Calculated properties

With DFT-r2SCAN, we obtain for chalcopyrite CdGeP2 (I-42d) a Vzz(Cd) of 5.18 ×10²¹ V/m², a (Vxx − Vyy)/Vzz at the Cd site of 0.00, a Vzz(Ge) of 0.093 ×10²¹ V/m², a (Vxx − Vyy)/Vzz at the Ge site of 0.00, a Ge NQCC (absolute value) of 0.439 MHz and a Ge NQR frequency ν_NQR (highest line) of 0.073 MHz.
With DFT-r2SCAN, we obtain for MgIrSn (F4̄3m, #216) (remark: metallic, and in good metals electrons carry most of the heat) a B/G ratio of 3.05, a compressional wave velocity of 4.24 km s⁻¹, a transverse speed of sound of 2.03 km s⁻¹, a mean sound velocity vm of 2.28 km s⁻¹, a Debye temperature θD of 249 K and a minimum lattice contribution to the thermal conductivity of 0.62 W/m·K.
With r²SCAN shifted to the HSE06 gap with spin–orbit coupling, we obtain for Na₄Pa₃TaN₈ (R3̄m, #166) a n(0) of 2.47, an ε_inf of 6.11, a n(589 nm) of 2.62, an optical anisotropy Δn in the long-wavelength limit of 0.476, a double refraction for 589 nm light of 0.566 and an energy at which direct absorption first reaches 1 per micrometre of 3.09 eV.
With r²SCAN+rVV10, we obtain for C₂₀H₂₂Mo₂N₂O₈ (P1̄, #2) an average Bader charge of N of -1.33 e, an average Bader charge of H of 0.07 e, an average Bader charge of Mo of 1.49 e, an average Bader charge of C of 0.41 e and an average Bader charge of O of -1.24 e.
Calculations on NaCa2PuF8 (I4/mmm) with r²SCAN+U yield a volume per atom of 13.9 Å3/atom.
Calculations on MgVF₆ (P1̄, #2) with r²SCAN+U yield a pressure derivative of the band gap of 13.3 meV/GPa, a calculated bandgap volume deformation potential αV of -0.24 eV, a calculated direct-gap volume deformation potential aV of 0.30 eV, a log-log slope of magnetic moment versus volume of 0.00 and a B of 17.7 GPa.
Calculations on CsRb₂HgF₆ (P2₁/c, #14) with DFT-HSE06 yield a maximum absolute site-projected moment within Hg spheres of 0.36 μ_B and a maximum absolute site-projected moment within F spheres of 0.17 μ_B.
With r²SCAN+U, we obtain for CoReO₄ (Cmmm, #65) a stiffness coefficient c11 of 374 GPa, a stiffness coefficient c12 of 55.6 GPa, a stiffness coefficient c13 of 116 GPa, a stiffness coefficient c22 of 273 GPa, a stiffness coefficient c23 of 138 GPa and a stiffness coefficient c33 of 408 GPa.
With DFT-r2SCAN, we obtain for La₂NiGe₃ (Fmmm, #69) a Vzz(Ni) of 1.00 ×10²¹ V/m², a (Vxx − Vyy)/Vzz at the Ni site of 0.03, a Ni NQCC (absolute value) of 3.92 MHz and a Ni NQR frequency ν_NQR (highest line) of 1.96 MHz.
With r²SCAN+rVV10, we obtain for Tl₂MgSnS₄ (I4̄2m, #121) a Vzz(Sn) of -4.92 ×10²¹ V/m², a (Vxx − Vyy)/Vzz at the Sn site of 0.00, a Vzz(S) of 12.3 ×10²¹ V/m², a (Vxx − Vyy)/Vzz at the S site of 0.02, a S NQCC (absolute value) of 20.6 MHz and a S NQR frequency ν_NQR (highest line) of 10.3 MHz.
Calculations on CuTaVS₄ (Imma, #74) with DFT-r2SCAN yield a net magnetization of 0.00 μ_B/atom.
Calculations on NiFe2Br8 (C2/m) with DFT-HSE06 yield a calculated direct band gap of 2.79 eV.
Calculations on Rb₂CaThSe₄ (P2/m, #10) with r²SCAN+rVV10 yield a B/G ratio of 1.69, a compressional wave velocity of 3.65 km s⁻¹, a transverse speed of sound of 2.10 km s⁻¹, a mean sound velocity vm of 2.33 km s⁻¹, a Debye temperature θD of 218 K and a minimum lattice contribution to the thermal conductivity of 0.43 W/m·K.
Calculations on C9H13NO2S (P21) with r²SCAN+rVV10 yield an electron effective mass along a of 3.7 m₀, an electron effective mass me* along the b direction of 5.3 m₀ and an effective mass of electrons along the ab-plane normal of 36 m₀.
Calculations on Mg₃AlSb₃ (Pnma, #62) with DFT-r2SCAN yield an Al 3p electron count per atom (filled states) of 2.1, a Sb 5s electron count per atom (filled states) of 1.7, an antimony 5s band centre (filled states only, valence band top at zero) of -9.38 eV, a Sb 5p electron count per atom (filled states) of 4.5 and an antimony 5p band centre (filled states only, valence band top at zero) of -2.63 eV.
Calculations on BaV₃(BO₃)₄ (P1, #1) with r²SCAN+U yield an elastic shear modulus of 64.1 GPa, an elastic modulus of 169 GPa, a lateral contraction ratio ν of 0.32, a mass density of 4.16 g/cm³, a B of 142 GPa and a Ranganathan–Ostoja-Starzewski anisotropy index of 1.3.